Computed values

According to r2SCAN+rVV10, a C atom (in C6H18N3Sn; bonded to 3 H and N; C-N 1.47 Å; one of 5 alike) of the adsorbed product of the step Sn(NMe2)4 → Sn(NMe2)3* + NMe2* on bare monoclinic HfO2(-111) (coverage 0.76 per nm²) (remark: the product may have lower forms) has a r(C-H) of 1.09 Å and a vertical distance above the highest heavy atom of the adsorbate-free surface of 2.0 Å.